Calculated properties

With r2SCAN, we obtain for Li substituting for Ag (site 4 of 4) in Ag9In2Sn [P2/m] (1 in 18) a density of states within about 0.4 eV of the Fermi energy of 0.280 states/eV per atom. With PBE, we obtain for the point defect Ge_{Al} (next to 6 Al, 2 Cu, 2 Mo and 2 W) in Al₅CuMoW [P4/mmm] (20% Ge) (remark: doubtful) a density of states within about 0.4 eV of the Fermi energy of 0.388 states/eV per atom. Calculations on the point defect Cd_{Cu} in CuAu₃ [P4/mmm] (1 in 8) with PBE yield a density of states within about 0.4 eV of the Fermi energy of 0.289 states/eV per atom. Calculations on Cl substituting for Se (site 4 of 5) in Pt3TeSe5 [P3m1] (20% Cl) with rVV10 yield a density of states within about 0.4 eV of the Fermi energy of 0.445 states/eV per atom. Calculations on VTiSi₄ [P2₁/m] with PBE yield a density of states within about 0.4 eV of the Fermi energy of 0.493 states/eV per atom. With rev-vdW-DF2, we obtain for V substituting for Nb in C40 NbSi2 [P6222] (16.7% V) a density of states within about 0.4 eV of the Fermi energy of 0.345 states/eV per atom. With PBEsol, we obtain for Ag₇Li [Fm3̄m] a density of states within about 0.4 eV of the Fermi energy of 0.277 states/eV per atom. With r2SCAN, we obtain for Sn substituting for As (next to 6 Sb) in LaSb2As3 [Amm2] (under +1.5% of biaxial strain in the (10-10) plane (on the ordered crystal's own axes), 16.7% Sn) a density of states within about 0.4 eV of the Fermi energy of 0.395 states/eV per atom. Calculations on Ge₃C [Cm] with GFN1-xTB (tight binding) yield a density of states within about 0.4 eV of the Fermi energy of 0.113 states/eV per atom. Calculations on NbRuAl2 [I-4m2] with PBEsol yield a density of states within about 0.4 eV of the Fermi energy of 0.523 states/eV per atom. With LDA, we obtain for the neutral point defect V_{S} (site 8 of 8) in Nb₂HfSnS₈ [P3m1] (48-atom cell) a density of states within about 0.4 eV of the Fermi energy of 0.355 states/eV per atom. With PBE, we obtain for the point defect O_{N} (next to 6 W) in W₃Ta₂CN₄ [P6̄m2] (8.33% O) a density of states within about 0.4 eV of the Fermi energy of 0.357 states/eV per atom.